[r²SCAN] TiMoB2 [Amm2], (111) surface, slab: large: adsorption energy of C by r2SCAN = 0.62 eV, adsorption energy of O by r2SCAN = -1.84 eV, adsorption energy of C less that of O by r2SCAN = 2.457 eV
[r²SCAN] Pd₂Se₃ [Pmmn], (001) face: adsorption energy of C by r2SCAN = 4.978 eV, adsorption energy of CH3 by r2SCAN = 1.61 eV, adsorption energy of C less that of CH3 by r2SCAN = 3.37 eV
[r²SCAN] NiSnP [Pbca], (001) surface, slab: large: adsorption energy of C by r2SCAN = 3.54 eV, adsorption energy of O by r2SCAN = 0.33 eV, adsorption energy of C less that of O by r2SCAN = 3.203 eV
[r²SCAN] BaPdGa [P2₁3], (110) face: adsorption energy of C by r2SCAN = 2.956 eV, adsorption energy of CH3 by r2SCAN = 0.41 eV, adsorption energy of C less that of CH3 by r2SCAN = 2.54 eV